According to r2SCAN on HSE06 geometries, Ir incorporated on the Al sublattice (Ir(Al)) in alpha-Al2O3 [R-3c, No. 167] (charge +3, spin 3/2, about C3 symmetry, nucleus: O with 4 Al at 1.83 to 2.03 Å, 3.48 Å from the atom with the most spin, mean of 3 alike) (remark: in a test radical the isotropic part was over 25% off the all-electron value) has a ¹⁷O Fermi contact term of -1.58 MHz and a ¹⁷O anisotropic hfi parameter (A∥ − a)/2 of -1.24 MHz. According to PBEsol on HSE06 geometries, the Ba-F pair (Ba(Hf)–F(i)) in monoclinic HfO2 [P2_1/c, No. 14] (charge 0, spin 1/2, about C1 symmetry, nucleus: O with 1 O at 1.45 Å, 2 Hf at 2.09 to 2.77 Å and 1 Ba at 2.70 Å, part of the defect, 4.78 Å from the atom with the most spin) (remark: a lower, rearranged state exists) has a ¹⁷O Fermi contact term of -1.12 MHz, a ¹⁷O anisotropic hfi parameter (A∥ − a)/2 of -4.33 MHz, a ¹⁷O quadrupolar coupling constant C_Q of -18.8 MHz and a net spin within the atom's Voronoi cell of 0.025 electrons.